Simulation summary

formula	space group	functional	remark	result
Ba3Ga4O9	P-1, no. 2	HSE06	-	calculated minimum vertical gap between the valence and conduction bands 4.74 eV; calculated fundamental gap including spin–orbit effects 4.68 eV
tetragonal PdSe (100) with an InSe (0001) (P-6m2) overlayer	-	r²SCAN+rVV10	-	W_sep 0.321 J m-2; shortest film–substrate distance 2.71 Å; interface dipole potential step ΔV -0.463 eV
amorphous HfSiO4/NiSc interface	-	r2SCAN	a learned potential made the glass	work function of the metal surface exposed by separating the interface 2.98 eV; unrelaxed interfacial separation energy per unit area 2.36 J m-2
orthorhombic TlF (100) with a rutile RuO2 (100) overlayer	-	r²SCAN+rVV10	this method failed a lab check: work of separation	W_sep 0.334 J m-2
amorphous HfSiO4/Co interface	-	r²SCAN with HSE06 band edges	a learned potential made the glass; doubtful	p-type Schottky barrier height 4.31 eV
cubic InP (100) with an orthorhombic K2PtS2 (011) overlayer, coincidence cell 2	-	r²SCAN+rVV10	-	W_sep 0.499 J m-2; shortest film–substrate distance 2.62 Å; interface dipole potential step ΔV -1.67 eV
hexagonal Mg (10-10)/4H SiC (10-10) contact, coincidence cell 3	-	r²SCAN+rVV10 with HSE06 band edges	this method failed a lab check: a barrier's change between two metals on one substrate	n-type Schottky barrier height 1.43 eV; p-type Schottky barrier height 1.71 eV
P63/m LaBr3(10-10) on P63/mmc MoTe2(0001)	-	r²SCAN+rVV10 with HSE06 band edges	-	valence band lineup (LaBr3 measured from MoTe2) -2.55 eV; conduction band lineup (LaBr3 measured from MoTe2) 0.642 eV
film of cubic Ca3SnO (100) on hexagonal BaNiO3 (11-20)	-	r²SCAN+rVV10 with HSE06 band edges	-	valence band lineup (Ca3SnO measured from BaNiO3) 3.25 eV; conduction band lineup (Ca3SnO measured from BaNiO3) 0.295 eV
Ta (110)/tetragonal zirconia-structured HfO2 (001) interface	-	r²SCAN+rVV10 with HSE06 band edges	-	n-type Schottky barrier height 1.63 eV
Y2Hf2N3	C2/m, no. 12	r2SCAN	-	bulk modulus B0 166 GPa
GaSb/Hg0.4375Zn0.25Mg0.3125Se, pseudomorphic on GaSb(110)	-	HSE06+SOC	this method failed a lab check: barrier for electrons	conduction band lineup (Hg0.4375Zn0.25Mg0.3125Se measured from GaSb) -0.818 eV
α-W (111) with a rhombohedral Ti2O3 (0001) overlayer	-	r²SCAN+rVV10	-	W_sep 2.76 J m-2; shortest film–substrate distance 2.05 Å; V_CPD -0.988 eV
tetragonal SnO2 (110) with a cubic AlSb (110) overlayer	-	r²SCAN+rVV10	-	W_sep 1.27 J m-2; shortest film–substrate distance 1.78 Å; interface dipole potential step ΔV -1.47 eV
hexagonal Ru (10-11) with a hexagonal V2AlC (0001) overlayer	-	r²SCAN+rVV10	-	W_sep 6.30 J m-2; shortest film–substrate distance 2.34 Å; V_CPD -0.218 eV
bilayer with LaOBr on top of PtSeTe	-	r²SCAN+rVV10 with HSE06 band edges	this method failed a lab check: barrier for holes	valence band lineup (PtSeTe measured from LaOBr) 3.14 eV